DFT results

compound; space group; method; result
rhombohedral Au3 Sc4 Zn1; R3̄m; r2SCAN; "interband ε2 (0.5 eV) 77; interband ε2 (0.75 eV) 39; interband ε2 (1 eV) 17; interband ε2 (1.25 eV) 10; interband ε2 (1.5 eV) 9.3; interband ε2 (2 eV) 8.4"
cubic Cu1 Se1; F4̄3m; r2SCAN; "interband ε2 (3 eV) 1.6; interband ε2 (5 eV) 1.6"
tetragonal Ni1 Ti2 Zn1; P4/mmm; r2SCAN; "interband ε2 (0.5 eV) 55; interband ε2 (0.75 eV) 38; interband ε2 (1 eV) 36; interband ε2 (1.25 eV) 32; interband ε2 (1.5 eV) 20; interband ε2 (2 eV) 18"
tetragonal Au1 La1 Pd6; P4/mmm; r2SCAN; "interband ε2 (3 eV) 16; interband ε2 (5 eV) 8.7"
tetragonal Mg1 Rh2 Y1; P4/mmm; r2SCAN; "interband ε2 (0.5 eV) 28; interband ε2 (0.75 eV) 47; interband ε2 (1 eV) 44; interband ε2 (1.25 eV) 28; interband ε2 (1.5 eV) 19; interband ε2 (2 eV) 13"
orthorhombic Ca2 Ge3 Pt5; Ibam; r2SCAN; "interband ε2 (3 eV) 10; interband ε2 (5 eV) 6.6"
rhombohedral Ir3 Rh1 Y2; R3̄m; r2SCAN; "interband ε2 (0.5 eV) 82; interband ε2 (0.75 eV) 73; interband ε2 (1 eV) 62; interband ε2 (1.25 eV) 50; interband ε2 (1.5 eV) 43; interband ε2 (2 eV) 36"
monoclinic Ge4 Ho4 In1 Ni2; C2/m; r2SCAN; "interband ε2 (3 eV) 15; interband ε2 (5 eV) 9.3"